Task: estimate the hybrid DFT (HSE06) result for C3N4Nb7 in P-6m2.
Answer: electronic DOS in a window of about ±0.4 eV centered on the Fermi energy 0.351 states/eV per atom, G_VRH 199.2 GPa, Young's modulus (Voigt–Reuss–Hill average) 495.9 GPa, single-crystal elastic constant C11 588.9 GPa, single-crystal elastic constant C12 206.6 GPa and single-crystal elastic constant C13 118.3 GPa

Task: estimate the DFT-PBEsol result for Fe3Pd2 in P4/mmm.
Answer: single-crystal elastic constant C13 165.5 GPa, single-crystal elastic constant C33 269.0 GPa, single-crystal elastic constant C44 106.0 GPa, largest atomic spin magnetic moment 2.951 μ_B and Poisson's ratio (Voigt–Reuss–Hill average) 0.319

Q: What does HISS+SOC give for the BaBr2HgO2Pb (0 1 0) surface in Cm (film thickness 10.3 Å)?
A: The calculated direct gap Eg,dir is 4.084 eV.

Task: estimate the DFT (r2SCAN) result for a neutral Cu vacancy in CuMnSnSe4 in Imma (28-atom cell).
Answer: electronic DOS in a window of about ±0.4 eV centered on the Fermi energy 0.288 states/eV per atom, spin polarization P close to the Fermi level 38.26 %, total spin magnetic moment of the cell 13.67 μ_B and largest atomic spin magnetic moment 3.697 μ_B

Task: estimate the DFT-PBEsol result for a neutral vacancy on the silicon sublattice (site 1 of 2) in ordered Sn0.2Ge0.6Si0.2 in Imm2 (30 atoms per supercell, pure elements as reference).
Answer: energy of formation 2.57 eV

Q: What does hybrid DFT (HSE06) give for the (11-20) surface of Hf2WTiC4 in R3m (7.9 Å film)?
A: The electronic DOS in a window of about ±0.2 eV centered on the Fermi energy is 0.199 states/eV per atom.

Q: What does HSE06+D3(BJ) give for substitutional silver on the silicon site in 1T-silicon ditelluride (1 out of 9) (remark: doubtful: it includes the strain energy of another functional's geometry)?
A: The substitution energy is 0.40 eV.

Q: What does MS-PBEl give for the (001) surface of AgAl in Fd-3m (4.0 Å film) (remark: doubtful: the k-mesh, or the interpolation on it, may be too coarse)?
A: The electronic DOS in a window of about ±0.2 eV centered on the Fermi energy is 0.425 states/eV per atom.

Task: estimate the hybrid DFT (HSE06) result for AgAuCl6Fr2 in I4/mmm.
Answer: electron band mass 0.87 m_e

Q: What does GFN1-xTB (tight binding) give for substitutional boron on the carbon site (next to 4 Si) in ordered Ge1.5Si5.5C in P1 (1 out of 4)?
A: The electronic DOS in a window of about ±0.4 eV centered on the Fermi energy is 0.179 states/eV per atom.

Q: What does GAM give for BaCu2Si in Pmmn?
A: The electronic DOS in a window of about ±0.2 eV centered on the Fermi energy is 0.395 states/eV per atom.

Q: What does rVV10 give for PbMn2I6 in C2/m?
A: The G_VRH is 8.27 GPa, the Young's modulus (Voigt–Reuss–Hill average) is 21.68 GPa, the largest atomic spin magnetic moment is 4.531 μ_B and the Poisson's ratio (Voigt–Reuss–Hill average) is 0.310.

Q: What does DFT-PBEsol give for Al3FeMn2 in P4/mmm?
A: The B0 is 166 GPa.

Task: estimate the r²SCAN+rVV10 result for CoLaPdSb2 in P4/nmm.
Answer: mean atomic volume 20.8 Å^3/atom

Task: estimate the HSE12s result for the ordered In0.8Ga0.2Te (0 1 0) surface in Immm (film thickness 9.2 Å).
Answer: vacuum work function 4.60 eV

Q: What does DFT (r2SCAN) give for the AlCuSSe (0 1 0) surface in Cc (film thickness 3.8 Å)?
A: The VBM depth below vacuum is 6.04 eV.

Q: What does DFT-PBEsol give for the PuSbTe (1 0 0) surface in P4/nmm (film thickness 8.5 Å)?
A: The mean nearest-neighbour distance is 2.984 angstrom, the film thickness (nucleus to nucleus) is 6.784 angstrom and the separation of the closest pair of atoms is 2.938 angstrom.

Task: estimate the PBEsol+SOC result for Al3Fe2Ni in P4/mmm.
Answer: electronic DOS in a window of about ±0.4 eV centered on the Fermi energy 0.803 states/eV per atom, largest atomic spin magnetic moment 0.470 μ_B and magnitude of the largest atomic orbital magnetic moment 0.030 μ_B

Task: estimate the r²SCAN+D3(BJ) result for the ordered Sn0.5Ge0.5O2 (1 1 0) surface in I4_1md (film thickness 9.2 Å).
Answer: VBM depth below vacuum 8.41 eV

Q: What does DFT-PBEsol give for a neutral Te vacancy (site 2 of 7) in SnGe7SeTe7 in P1 (32-atom cell)?
A: The maximum displacement of a host atom from its unrelaxed position is 3.180 angstrom.

Task: estimate the DFT-PBEsol result for the Cu2La4O (1 0 0) surface in I4/mmm (film thickness 12.3 Å).
Answer: surface energy per unit area 0.92 J m⁻²

Q: What does OFR2 give for Sn substituting for Ir in Hf2ZrIrN in Cmcm (1 in 6) (remark: doubtful: it includes the strain energy of another functional's geometry)?
A: The substitution energy is 1.79 eV.

Q: What does AM05 give for substitutional rhenium on the silicon site in beta-molybdenum disilicide (1 out of 18) (remark: doubtful: it includes the strain energy of another functional's geometry)?
A: The substitution energy is 3.42 eV.

Task: estimate the PET-OMat-S (machine-learned potential) result for substitutional cobalt on the manganese site in Br5Li2Mn in Cm (1 out of 4).
Answer: substitution energy 1.85 eV